r2SCAN+rVV10 predicts that TaN(10-11) (P-62m)/TiSi2(111) (Fddd) has a work of separation of 2.30 J/m², a shortest distance across of 1.81 Å and a contact potential of -0.51 eV.
r2SCAN+rVV10 gives a BeTe(110)/ZnSnAs2(110) heterostructure (remark: not checked against measurements) a valence offset (film less substrate) of -0.38 eV and a conduction offset (film less substrate) of 1.38 eV.
r2SCAN+rVV10 predicts that a Li(110)/LiF(001) stack (remark: this method failed a lab check: a work of adhesion's change between two substrates) has a work of separation of 0.22 J/m², a work of adhesion (at most twice the metal's surface energy) of 0.22 J/m² and a contact angle of 126 degrees.
r2SCAN+rVV10 predicts that a Re(0001)/SrHfO3(001) stack (remark: this method failed a lab check: a work of adhesion's change between two substrates) has a work of separation of 1.67 J/m², a work of adhesion (at most twice the metal's surface energy) of 1.67 J/m² and a contact angle of 119 degrees.